Simulation summary

## BeGaB3O7 in C2221
hybrid DFT (HSE06) results
formation enthalpy: -2.44 eV per atom